Calculated properties

Compound, Space group, System, Theory, Frequency at 50% cumulative lattice thermal conductivity for 100 nm grains [1/cm], Frequency at 90% cumulative lattice thermal conductivity for 100 nm grains [1/cm]
CoAuS2, R-3m, evaluated at temperature T = 300 K, r2SCAN, 150, 253
Mg2MnSnO6, R3, evaluated at temperature T = 600 K, r2SCAN+U, 105, 305